Computed values

ordered GaP0.25As0.75 (Cm), (010) surface plane, d_slab = 6.0 Å; DFT-PBEsol; E_surf 0.76 J m-2